Q: What does OFR2 give for Sr2PtPd (Fm-3m) (remark: doubtful)?
A: The average Fermi velocity is 4.511 10⁵ m/s.

Q: What does DFT-PBEsol give for MgCN2 (No. 166) (remark: doubtful: two programs disagree under PBEsol)?
A: The κ_l,avg (300 K, no isotope scattering) is 24.30 W m-1 K-1.

Q: What does DFT-HSE06 give for ScZrRuCu (No. 216)?
A: The N(E) within ~0.2 eV of E_F is 0.483 states/eV per atom.

Task: estimate the PBEsol+DMFT result for Ta4Mo3 (No. 191).
Answer: maximum PM-phase persistent d-shell moment 0.023 μ_B, highest instantaneous on-site magnetic moment of the d electrons 1.744 μ_B and quasiparticle mass enhancement 1.031

Task: estimate the DFT-PBEsol result for CrIr3 (No. 221) (+3% uniaxial strain along [111]).
Answer: calculated bandgap 0.00 eV

Task: estimate the HLE16 result for Mg2SiTe4 (No. 121).
Answer: calculated min. direct gap 2.375 eV

Q: What does PET-OMat-S (machine-learned potential) give for NaICl2 (No. 166)?
A: The ΔH_f is -1.00 eV/atom.

Task: estimate the r2SCAN+rVV10 result for PbMgCd2TeSSe2 (No. 1) (remark: doubtful).
Answer: m_h* (harmonic average over directions) 0.729 m0

Q: What does DFT-HSE06 give for FrTl2NbS4 (No. 121)?
A: The calculated min. direct gap is 3.372 eV.

Q: What does DFT-HSE06 give for Ta5Mo (Cmmm)?
A: The transverse elastic wave velocity in the polycrystal is 1.918 km s⁻¹ and the Θ_D (elastic) is 247.7 K.

Q: What does PET-OMAD-S (machine-learned potential) give for Y6Ge3SeS2 (C2/m)?
A: The transverse elastic wave velocity in the polycrystal is 2.848 km s⁻¹ and the Θ_D (elastic) is 330.9 K.

Task: estimate the DFT-HSE06 result for Cs2K2SSe (R3m) (remark: doubtful: it includes the strain energy of another functional's geometry).
Answer: Cs4SSe–K4SSe mixing energy (R-3m endmembers as reference) 38.72 meV atom⁻¹

Q: What does r2SCAN+SOC give for Ca2LaInN (No. 123)?
A: The N(E) within ~0.2 eV of E_F is 0.865 states/eV per atom.

Experiment gives Zn (P63/mmc) a band gap of 0 eV (a metal, no gap).
Task: estimate the DFT (LDA) result for hcp Zn (P63/mmc).
Answer: calculated bandgap 0.00 eV

Q: What does DFT-r2SCAN give for WPd4 (No. 87) (on the lattice of WNi4)?
A: The N(E) within ~0.2 eV of E_F is 0.551 states/eV per atom, the direction-averaged Drude plasma frequency is 5.049 eV, the intraband plasma energy for polarisation parallel to the basal plane is 4.912 eV, the Drude plasma energy ħω_p along the c axis is 5.311 eV, the orientation-averaged ρλ product is 9.501 10⁻¹⁶ Ω m² and the basal-plane resistivity scaling figure of merit (ρ_0λ) is 10.04 10⁻¹⁶ Ω m².

Task: estimate the PBEsol+DMFT result for YRu2P2 (I4/mmm) (+3.38% shear strain between [100] and [001]).
Answer: maximum PM-phase persistent d-shell moment 0.040 μ_B, highest instantaneous on-site magnetic moment of the d electrons 1.440 μ_B and quasiparticle mass enhancement 1.072

Q: What does DFT-PBEsol give for AgMn2InTe4 (No. 121)?
A: The maximum spin magnetic moment on a single atom is 4.093 μ_B.

Q: What does DFT-HSE06 give for VMoSi2C4 (No. 156) (remark: without LO-TO splitting)?
A: The ω_max(Γ) is 847 cm⁻¹.

Task: estimate the SevenNet-0 (machine-learned potential) result for Ba2H3I (P-3m1).
Answer: ΔH_f -0.97 eV/atom

Q: What does DFT-r2SCAN give for Ca4N2HBr (No. 166) (remark: doubtful)?
A: The m_h* (harmonic average over directions) is 2.915 m0.

Q: What does DFT-HSE06 give for SrPdAg4 (No. 187) (-2% biaxial strain in the (10-10) plane)?
A: The cell volume per atom is 20.9 A^3/atom.

Q: What does DFT-r2SCAN give for Sr4PtPd (No. 12)?
A: The ΔH_f is -0.55 eV/atom.

Q: What does r2SCAN+SOC give for Ir3In (No. 221) (on the lattice of Pt3In)?
A: The N(E) within ~0.2 eV of E_F is 0.984 states/eV per atom.

Q: What does PBE0 give for KNaMg2As2 (No. 99)?
A: The calculated min. direct gap is 2.272 eV, the Voigt–Reuss–Hill shear modulus is 16.42 GPa, the Young's modulus E in the Hill approximation is 41.81 GPa, the elastic tensor component C11 is 76.51 GPa, the elastic tensor component C12 is 7.66 GPa and the elastic tensor component C13 is 19.11 GPa.

Q: What does SOGGA11-X give for Ca3S2Te (No. 164)?
A: The calculated bandgap is 3.79 eV.

Task: estimate the DFT-PBEsol result for ZnMoO4 (No. 14) (-0.5% biaxial strain in the (001) plane) (remark: doubtful: the cell may not be fully relaxed).
Answer: mean high-frequency relative permittivity 2.424

Q: What does PET-OMat-S (machine-learned potential) give for LuCuNO (No. 123)?
A: The elastic tensor component C44 is 77.19 GPa, the polycrystalline Poisson's ratio ν (Hill average) is 0.281, the longitudinal acoustic velocity (polycrystalline average) is 5.402 km s⁻¹, the transverse elastic wave velocity in the polycrystal is 2.979 km s⁻¹ and the Θ_D (elastic) is 434.4 K.

Q: What does PET-OMat-S+D3(BJ) (machine-learned potential) give for MgCd2Zn5Te8 (P3m1)?
A: The elastic tensor component C44 is 13.52 GPa, the polycrystalline Poisson's ratio ν (Hill average) is 0.333, the longitudinal acoustic velocity (polycrystalline average) is 3.451 km s⁻¹, the transverse elastic wave velocity in the polycrystal is 1.726 km s⁻¹ and the Θ_D (elastic) is 184.8 K.

Task: estimate the TM result for BaSrAu4Ag2Zn4 (No. 12) (remark: doubtful: it includes the strain energy of another functional's geometry).
Answer: ΔH_f -0.31 eV/atom

Q: What does DFT-PBEsol give for BaP2O6 (No. 162)?
A: The average electron effective mass is 0.59 m0.

Task: estimate the DFT-PBEsol result for YAg4Ga (No. 216).
Answer: K_0 98 GPa

Q: What does vdW-DF-cx give for Al2Se2Te (I41md)?
A: The cell volume per atom is 28.4 A^3/atom.